DFT (PBEsol) run on titanium gold boride (TiAuB) in Cmcm, orthorhombic finished: formation enthalpy = -0.74 eV per atom